DFT results

We ran PBEsol on HSE06 geometries on Sr on Hf's site next to Zr on Hf's site in monoclinic HfO2 (P21/c) (charge -1, spin 1/2, about C1 symmetry, nucleus: Hf with 7 O at 2.03 to 2.28 Å, 3.89 Å from the atom with the most spin) (remark: the isotropic part lacks core polarization) and found that its isotropic hyperfine coupling constant of ¹⁷⁷Hf is 3.77 MHz and its axial part (A∥ − A_iso)/2 of the ¹⁷⁷Hf hyperfine tensor is 3.92 MHz.